Formula  Symmetry  Case  Functional  Remark  Result
CsHg2AlTe4  I222  -  r²SCAN  doubtful  hole eff. mass (directional harmonic avg.) 1.232 m₀
Pb4SnSe3Te2  #107  -  HSE06  -  a 4.453 angstrom; length of lattice vector c 31.52 angstrom; theoretical density 7.649 g/cc; average nearest-neighbour interatomic distance 3.010 angstrom; min. Pb–1NN distance 2.960 angstrom; first-shell Pb bond distance (max.) 3.489 angstrom
CsNaLaRuO6  #216  -  SCAN+rVV10  -  near-Fermi-level density of states (DOS, window half-width ≈ 0.2 eV) 0.525 states/eV per atom
Mg4La2AuAg  #38  ordered, space group Amm2, 67% unlike pairs  PET-OMat-S (machine-learned potential)  -  average volume per atom 25 Å³/atom